At the r2SCAN+rVV10 level, a surface Hf atom (bonded to 6 O, and to O of the adsorbate; 3.7 Å below the adsorbate-free surface's top heavy atom) beside reacted HCHO (turned into CH3O2 (with OH from the slab, on Hf)) on am-HfO2 with a surface OH concentration of 6.7 per nm² (coverage 0.84 per nm²) (remark: one small patch, and a learned potential made the glass; other products may be lower) shows a min. Hf-O bond distance of 2.08 Å, a longest Hf-O bond distance of 2.27 Å and a hafnium–oxygen bond distance to the adsorbate of 2.22 Å.